ordered Al0.5Ga1.5S2Se (#8) by PBEsol => longitudinal acoustic velocity (polycrystalline average) 3.890 km s⁻¹, transverse acoustic velocity vT in polycrystalline form 2.308 km s⁻¹, Debye temperature ΘD from the average sound velocity 262.1 K
MoCr4Pt (F-43m), Fe substituting for Cr, 1 in 16 by optB88-vdW => near-Fermi-level density of states (DOS, window half-width ≈ 0.4 eV) 0.973 states/eV per atom